[DFT-PBEsol] ScRuFe2O6 (scandium ruthenium iron oxide) (R3), +1.5% shear strain between [0001] and [11-20]: magnetic moment = 0.10 μB/atom
[DFT (LDA)] Mn-Fe-Pt compound MnFe2Pt (Pmm2), +3% uniaxial strain along [010]: magnetic moment = 2.29 μB/atom